First-principles data

Q: What does DFT-r2SCAN give for Al-site Ni at the symmetric tilt grain boundary with (101) boundary plane and [010] tilt axis in θ-CuAl₂ (substitutional at an Al site 3.5 Å from the GB plane, one solute per 0.92 nm²) (remark: not checked against measurements; a lower structure of the clean boundary exists)?
A: The energy of the segregated solute minus that of the solute on a substitutional site in bulk CuAl₂ is -0.12 eV.